Simulation summary

rhombohedral Y$_2$Sc$_3$N$_5$ in #166 by PET-OMAD-S (machine-learned potential) => minimum optical phonon frequency ω$_{min}$ at the Γ point (imaginary modes negative) 102.4 cm-1
monoclinic MgCd$_4$Zn$_3$O$_8$ in #6, uniaxial strain ∥ [001]: -2.4% by revTPSS => computed band gap E$_g$ 0.26 eV
monoclinic ordered PbGe$_{0.25}$Sn$_{0.75}$ in #3, uniaxial strain ∥ [001]: -1% by GGA-PBEsol => atomic volume 35.9 Å^3/atom
trigonal W$_3$TiS$_6$Se$_2$ in #156 by PBE+D3(BJ) => D$_{calc}$ 7.242 g/cm3, nearest-neighbor distance averaged over all atoms 2.431 Å, lattice constant a 3.217 Å, lattice constant c 24.29 Å, mean bond length between the Ti site and its 6 nearest neighbours 2.403 Å